Calculated properties

crystal; system; functional; remark; mean high-frequency relative permittivity
tetragonal ZrO2 (P42/nmc) whose O sites are 6.25% vacant, uncompensated; fully relaxed Zr32O60 supercell; DFT-r2SCAN; not checked against measurements; 6.22
monoclinic Hf0.5Zr0.5O2 of space group P21/c doped with Nb at a 6.25% cation-site fraction and N at a 3.12% anion-site fraction; fully relaxed Hf15Zr15Nb2O62N2 supercell, one special quasi-random structure; DFT (LDA); not checked against measurements; 5.37
ZrO2 in the tetragonal P42/nmc structure with Ca replacing 9.38% of the cations, charge-balanced by vacancies on 4.69% of the O sites; fully relaxed Zr29Ca3O61 supercell, one special quasi-random structure; r2SCAN+rVV10; not checked against measurements; 4.90
tetragonal (P42/nmc) Hf0.5Zr0.5O2 with Sc on 3.12% of the cation sites and P on 3.12% of the cation sites; stress-free, one quasi-random Hf15Zr15ScPO64 cell; DFT-HSE06; not checked against measurements; 4.53
Y/Ta co-substituted Pca2₁ ZrO2 (Y on 6.25% of cation sites, Ta on 6.25% of cation sites); fully relaxed Zr28Y2Ta2O64 supercell, one special quasi-random structure; DFT (LDA); not checked against measurements; 5.49
Ca/W co-substituted Pca2₁ Hf0.5Zr0.5O2 (Ca on 6.25% of cation sites, W on 6.25% of cation sites); fully relaxed Hf14Zr14Ca2W2O64 supercell, one special quasi-random structure; r2SCAN+rVV10; not checked against measurements; 4.96
Al/P co-doped tetragonal Hf0.5Zr0.5O2 (P42/nmc) with 9.38% Al and 9.38% P on the cation sites; fully relaxed Hf13Zr13Al3P3O64 supercell, one special quasi-random structure; DFT (LDA); "not checked against measurements; the tetragonal cell is distorted, and is tetragonal only on average"; 4.96
P42/nmc tetragonal modification of ZrO2; -1% biaxial strain relative to the polar phase's (111) plane, lowest-energy orientation for this phase; DFT (LDA); not checked against measurements; 5.60
Sb-doped monoclinic ZrO2 (P21/c) with Sb on 6.25% of cation sites and charge-compensating vacancies on 1.56% of O sites; fully relaxed Zr30Sb2O63 supercell, one special quasi-random structure; DFT-PBEsol; not checked against measurements; 5.46
ZrO2 in the tetragonal P42/nmc structure with Ga replacing 6.25% of the cations, charge-balanced by vacancies on 1.56% of the O sites; in-plane lattice fixed to the polar phase's (111) plane at -3% biaxial strain, most stable orientation of this phase, one Zr30Ga2O63 special quasirandom structure; DFT (LDA); not checked against measurements; 5.44
P21/c monoclinic HfO2 doped with Si on 12.5% of cation sites, dopants filling adjacent cation planes in turn, planes normal to b of the polar phase; fully relaxed Hf28Si4O64 supercell; r2SCAN+rVV10; "not checked against measurements; the monoclinic phase is strongly distorted"; 4.43
charge-compensated Al/Gd co-doped polar orthorhombic ZrO2 (Pca2_1) with Al on 6.25% and Gd on 6.25% of cation sites and vacancies on 3.12% of O sites; fully relaxed Zr28Al2Gd2O62 supercell, one special quasi-random structure; r2SCAN+rVV10; "not checked against measurements; a more distorted form of the stress-free polar phase is lower"; 4.85